First-principles data

[HSE06+SOC] CaZnAs in C2/m, conduction-band electrons: highest power factor normalised by the relaxation time at 300 K with a Seebeck coefficient of magnitude no less than 100 microvolts per K = 4.7 ×10¹⁰ W/(m K² s)
[r2SCAN+SOC] Ag2SiS3 in Cc, conduction-band electrons: peak thermoelectric power factor per relaxation time at 300 K = 2.0 ×10¹⁰ W/(m K² s), peak thermoelectric power factor per relaxation time at 600 K = 5.3 ×10¹⁰ W/(m K² s), peak thermoelectric power factor per relaxation time at 900 K = 9.3 ×10¹⁰ W/(m K² s)